Compound & Space group & Case & Functional & Remark & Near-Fermi-level density of states (DOS, window half-width ≈ 0.4 eV) [states/eV per atom] \\
\hline
In5N2As3 & Cm & Hg substituting for In (site 2 of 5), 1 in 15 & DFT-LDA & - & 0.163 \\
In4CN3 & Pm-3m & As substituting for C, 1 in 4 & PBE+D3 & - & 0.302 \\
CuPSiZr & P4/nmm & neutral hydrogen in an interstitial position (H$_{\mathrm{i}}$), 32-atom cell & GGA-PBE & - & 0.198 \\
Au$_{5}$CuSn$_{6}$ & P$\bar{3}$m1 & palladium substituting for gold (PdAu) (site 2 of 3), 20% Pd & DFT-LDA & - & 0.387 \\
AsGa$_{3}$Sb$_{2}$ & P3m1 & neutral missing antimony atom (VSb) (site 1 of 2), 24-atom cell & optB88-vdW & doubtful & 0.168 \\
CSnZr$_{2}$ MAX phase & - & - & GGA-PBEsol & - & 0.374 \\
Co$_{8}$FeS$_{5}$Se$_{3}$ & I4mm & - & GGA-PBE & - & 0.500 \\
Mg & Fm$\bar{3}$m & - & GGA-PBEsol & - & 0.460 \\
Al$_{4}$Ba & I4/mmm & silicon substituting for aluminum (SiAl) (4-fold site), 5% Si & r²SCAN+rVV10 & - & 0.258 \\
Nb & Im$\bar{3}$m & - & GGA-PBE & doubtful & 1.400 \\
HfN$_{5}$Ti$_{2}$Zr$_{2}$ & I4/mmm & chlorine substituting for nitrogen (ClN) (next to 1 Ti and 5 Zr), 20% Cl & optB88-vdW & doubtful: the average over energy may be far from the value at the Fermi level itself, and can even change the other way & 0.396 \\
skutterudite-type NiSb$_{3}$ & - & iron substituting for nickel (FeNi), 12.5% Fe & WC & doubtful & 0.442 \\